GaN, complex of Sc on the Ga site and B on the Ga site, charge 0, atom: N with 1 B at 1.61 Å, 2 Ga at 1.98 Å and 1 Sc at 2.10 Å, 1.6 Å from the defect by r2SCAN meta-GGA -> ground-state Bader charge of N -1.81 e, shift in the QTAIM atomic charge of N from its value in the defect-free crystal -0.20 e
extra titanium atom in organosilicate glass (SiCOH) in which every Si bears one methyl group, defect charge 0, ensemble average over cells by PBEsol on r²SCAN geometries (remark: not checked against measurements; the glass is a bond-switching model; a saddle is unconfirmed; an electronic state is unsure; a lower path may be missing; charge or spin leaves the guest in some cells) -> barrier for 10 Å migration out of its deepest site 3.84 eV
the gas-phase protolysis BBr3 + HN(CH3)2 → BBr2N(CH3)2 + HBr by ωB97M-V//ωB97X-D3(BJ) -> enthalpy change from reactants to products at 298 K -83.6 kJ mol⁻¹, reaction Gibbs energy ΔrG at 100 °C and 1 bar -75.9 kJ mol⁻¹, reaction Gibbs energy ΔrG at 200 °C and 1 bar -73.8 kJ mol⁻¹, reaction Gibbs energy ΔrG at 300 °C and 1 bar -71.8 kJ mol⁻¹, reaction Gibbs energy ΔrG at 400 °C and 1 bar -69.8 kJ mol⁻¹
TaN(001)/a-Al₂O₃/TaN(001) stack with 4.8 extra O atoms per nm², Ta atom (bonded to 5 N at 2.05 to 2.18 Å; 2.2 Å from the defect's centre; in the electrode's outer plane) at an O vacancy (2.0 Å into the amorphous Al2O3 from the electrode's outer plane) in a stack by LAK ΔSCF on r²SCAN geometries (remark: atoms' shifts narrowly missed their lab check; one small model of the interface; the stack has a lower, rebuilt form; includes a wider rearrangement of the stack) -> Ta 4f BE shift vs. TaF₅(g) (solid from EF, gas from E_vac) -11.25 eV, Ta 4f binding energy shift with respect to the average peak position within the electrode without the defect 0.40 eV
amorphous In-Zn mixed oxide with a molar In-to-Zn ratio of 1:2, Zn atom (bonded to 4 O; 3.06 Å from the defect) at an O vacancy (charge +2; the missing O was bonded to 2 In and 2 Zn; nearest metals In at 2.4 Å, Zn at 2.5 Å, Zn at 2.7 Å, In at 2.8 Å and Zn at 2.9 Å) by r2SCAN meta-GGA (remark: such values missed their lab check; a learned potential made the glass; includes a lasting rearrangement of the glass) -> ⁶⁷Zn NMR quadrupolar coupling parameter C_Q 11.0 MHz, quadrupole asymmetry parameter η 0.72
amorphous Ga-Zn mixed oxide with a molar Ga-to-Zn ratio of 1:5, O atom (bonded to 4 Zn; 3.58 Å from the defect) at interstitial H (charge -1; as a hydroxyl; nearest metals Zn at 2.4 Å, Zn at 2.5 Å, Zn at 2.5 Å, Zn at 2.8 Å and Zn at 3.1 Å) by r2SCAN meta-GGA (remark: such values missed their lab check; a learned potential made the glass; it may ionize in a larger cell; metals trap two of the electrons, and in HSE06 such forms are almost never as stable as charge +1) -> ¹⁷O quadrupole coupling constant (C_Q) 2.15 MHz, quadrupole asymmetry parameter η 0.75
GaAs, complex of Si on the As site and O on the As site, charge 0, Cs symmetry, local vibrational mode: the 2nd highest of 6 by r2SCAN meta-GGA -> proportion of the vibrational mode's kinetic energy localised on the silicon of the defect 0.80, mode KE fraction on one Ga at 2.37 Å from defect Si (higher of 2 values) 0.10, fraction of the mode's kinetic energy on a Ga atom 2.37 Å from the defect's Si atom (smaller fraction of 2 such atoms) 0.10, vibration angle of the defect's Si atom from a ⟨110⟩ direction 1 deg
hydroxylated β-Ga₂O₃ substrate, (010) face, OH site density 5.8 nm^-2 (terminal) and 5.8 nm^-2 (bridging), reaction O-SnCl3* + H2O → O-SnCl2(OH)* + HCl (co-reactant's ligand exchange; following O-H* + SnCl4 → O-SnCl3* + HCl; the grafted Sn is bonded to one O and two OH of the surface), 1.37 nm² slab cell by HSE06-D3(BJ)//r²SCAN+rVV10 (remark: not checked against measurements) -> ΔE_ads before reaction (negative if bound) -0.78 eV, energy of the separated products relative to the separated reactants 0.64 eV, reaction energy at the most stable site found, from separated reactants to separated products 0.45 eV
dissociation step Mo(C₆H₆)₂(a) → Mo(C₆H₆)(a) + C₆H₆(a) on the Si-terminated (101̄1) slab of hexagonal MoSi₂ by rev-vdW-DF2 (remark: DFT didn't follow the whole path) -> Mo-C bond length in the transition state (breaking bond) 2.30 angstrom, rigid-slab imaginary frequency at the first-order saddle point, given as a positive number 185 cm^-1, net QTAIM charge on the adsorbate in the transition state 0.51 e, ZPE correction to Ea,fwd -0.04 eV
model 2 of the amorphous SiO₂/amorphous InGaZnO₄ heterostructure, added Cl atom (bonded to 1 Si at 2.12 Å and 1 In at 2.55 Å with an angle of 107°; 0.4 Å into the amorphous SiO2 from the interface) at an O vacancy with added Cl (charge +1; 0.4 Å into the amorphous SiO2 from the interface) in a stack by HSE06 ΔSCF (remark: atoms' shifts narrowly missed their lab check; one small model of the interface; includes a wider rearrangement of the stack) -> Cl 2p3/2 core-level binding energy referenced to the a-InGaZnO₄ VBM (calibrated against one experimental line) 198.40 eV
amorphous In-Ga-Zn oxide (In:Ga:Zn = 1:4:1), O atom (of a hydroxyl; neighbours Ga at 1.97 Å (which has 4 O), Ga at 1.97 Å (5 O); H at 0.983 Å; 0.98 Å from the defect) at interstitial H (charge +1; as a hydroxyl; nearest metals Ga at 2.4 Å, Ga at 2.4 Å, Ga at 2.7 Å, In at 3.1 Å and Ga at 3.1 Å) by r²SCAN ΔSCF (remark: a learned potential made the glass; without the cell's charged background, about 0.2 eV higher per unit of positive charge) -> O 1s XPS binding energy shift vs. the mean over O atoms in the defect-free film 1.50 eV
B-Nb₂O₅, Ce on the Nb site by HSE06 hybrid DFT -> nearest-neighbour Ce–O distance, charge state +3 2.12 angstrom, Ce off-site displacement, q = +3 0.04 angstrom, nearest-neighbour Ce–O distance, charge state -1 2.03 angstrom, Ce off-site displacement, q = -1 0.10 angstrom, nearest-neighbour Ce–O distance, charge state -2 2.18 angstrom, Ce off-site displacement, q = -2 0.16 angstrom
low-cristobalite SiO₂(101) (single-silanol coverage: 4.9 nm⁻²), band of the Si-O stretch of OH bonded to Si (mixed with the motion of the slab's own bonds; 3 modes per cell) at the reacting site after the step Al-O-H* + HfCl4 → Al-O-HfCl3* + HCl (earlier: AlMe3 monomer binds at O-H and loses Me as CH4, then H2O replaces the grafted group's Me with OH, releasing CH4 (twice)), lateral cell size 1.6 nm² by rev-vdW-DF2 (remark: the product may have lower forms) -> mean bond length ⟨r⟩ of the stretching bonds 1.635 angstrom
CoCp2 adsorbed on Si(111), with one Cl on each top Si atom, molecular adsorption, coverage 0.87 nm⁻² by r²SCAN+rVV10 (remark: the gap nearly closes, so it's sensitive to the cell and method) -> Bader charge on the adsorbate (net, positive for electron loss) 0.45 e, adsorbate-induced shift of the vacuum level -2.09 eV, size of the Hirshfeld-partitioned spin moment on the adsorbed species 0.50 μB
hexagonal La2O3 in P-3m1, Ge on La's site, net spin 0 μB at charge +1 and 1 μB at charge 0 by r2SCAN meta-GGA (remark: one charge is never the lowest (negative U); this method missed its lab check) -> trap level Et − Ev (1+/0) 3.18 eV, trap depth Ec − Et (1+/0) 1.05 eV
thermal ALD of Rh on Rh(211) from RhCp(CO)2, then O3, then H2, doses: 10 Pa for 2 s then 100 Pa for 10 s then 100 Pa for 10 s, with 5 s purges by a mean-field microkinetic model on optB88-vdW//rev-vdW-DF2 (worse than guessing on published processes) (remark: this model missed its lab check; every site acts as a step edge in the model; the precursor already loosens a ligand as it lands; the model has no sink for the precursor's carbon, so any that stays limits growth; saturation is unsure, as dense layers rebuild the surface; self-limited growth) -> net number of Rh atoms deposited per unit area per cycle at 300 °C 4.0 atoms/nm², net number of Rh atoms deposited per unit area per cycle at 400 °C 3.9 atoms/nm²
V_Ga near the HfO₂/GaN(0001) interface, 1.6 Å deep in GaN from interface 2, the N-polar (0001̄) face of GaN in contact with HfO₂, 4-fold N coordinated by HISS (remark: one site in one model; the defect moves or rebonds away from this site; includes a wider rearrangement of the stack; not converged with the cell's size; the same calculation in HSE06 missed its lab check) -> effective Hubbard correlation energy U of the defect at charge +3 -0.46 eV
one adsorbed Mg atom on an Cu(110) substrate by r²SCAN+rVV10 -> adatom–Cu bond length (shortest) at the lowest-barrier diffusion transition state 2.44 angstrom, elevation above the unadsorbed surface's outermost atom at the activated state of the easiest hop 1.37 angstrom, q_Bader(TS), lowest-barrier hop 1.26 e, absolute value of the Hirshfeld-projected spin moment on the adatom, easiest-hop TS 0.00 μB
amorphous In-Zn mixed oxide with a molar In-to-Zn ratio of 1:3, O atom (bonded to 1 In and 3 Zn; 2.81 Å from the defect) at an O vacancy with one H 3.9 Å away (charge -1; as H on metal; the missing O was bonded to 1 In and 3 Zn; the metals nearest to the vacant site are Zn at 1.5 Å, Zn at 1.7 Å, Zn at 1.8 Å, Zn at 2.6 Å and Zn at 2.9 Å) by r2SCAN meta-GGA (remark: such values missed their lab check; a learned potential made the glass; metals trap two of the electrons, and in HSE06 such forms are almost never as stable as charge +1) -> ¹⁷O quadrupole coupling constant (C_Q) -1.41 MHz, quadrupole asymmetry parameter η 0.67
bare rutile TiO2(110), ordered monolayer of the alcohol C18H38O (R-OH → RO* + H*, R = octadecyl, H* on a surface anion), 3.49 molecules per nm², 2 per cell by r²SCAN+rVV10 on rev-vdW-DF2 geometries (remark: this kind of calculation missed its lab check; sensitive to the slab's thickness; such changes were mostly too negative; protons moved, so the layer isn't quite the equation's product) -> work function shift ΔΦ on coating (vacuum-level step, excluding band bending) -1.69 eV
Si-N bond breaking in silicon nitride (modeled by the cluster Si(NH₂)₂(OH)-NH₂) by an aqueous etchant of HF plus H₃PO₄, associative route in 1 M pre-associated etchant with 3 extra explicit solvent waters, an alternative to the lowest-lying route located by ωB97M-V/C-PCM//B3LYP-D4 (remark: this method missed its lab check; ωB97M-V's Si-N barriers are far below those from measured etch rates) -> activation free energy at 25 °C (largest rise from the reactants or any earlier minimum) 56.9 kJ mol⁻¹
bare Si0.5Ge0.5(100), with buckled dimers (p(2×2)), surface Si atom (bonded to Si and 2 Ge, and to S of the adsorbate; 0.7 Å below the adsorbate-free surface's top heavy atom) beside intact adsorbed H2S, coverage 0.82 per nm² by HSE06 ΔSCF on r²SCAN+rVV10 geometries (remark: its lab check passed, but had no case like this; one random arrangement of the alloy; at best metastable, as a reacted form is lower) -> Si 2p3/2 BE (vs. E_vac of the adsorbate-free surface, one-point calibration to experiment) 104.83 eV, ΔBE(Si 2p3/2) vs. the substrate peak 0.61 eV
organosilicate glass (SiCOH) with CH2 as a quarter of its bridges (modelled as Si32C16O48H32), one H2 molecule, at one cell's bottleneck, in a ring of 8 Si, 2 C and 6 O atoms, centred 2.17 Å from the nearest atom of the undisturbed glass, closest contact H to H 2.06 Å by transition-state theory on r²SCAN+rVV10 (remark: not checked against measurements; the glass is a bond-switching model; uncertain by an order of magnitude or more; a real film may be far more permeable) -> log₁₀ gas permeability in mol·m/(m²·s·Pa), that cell, dilute limit, 25 °C -20.1, log₁₀ gas permeability in mol·m/(m²·s·Pa), that cell, dilute limit, 200 °C -17.5, log₁₀ gas permeability in mol·m/(m²·s·Pa), that cell, dilute limit, 400 °C -16.2
monoclinic HfO2 in P21/c, Mg on Hf's site next to S on O's site, charge +4, at a 3-fold site of O, C1 symmetry by RPBE at r²SCAN's lattice -> interatomic distance d_S–O from the defect S, averaged over 2 adjacent O atoms 1.538 angstrom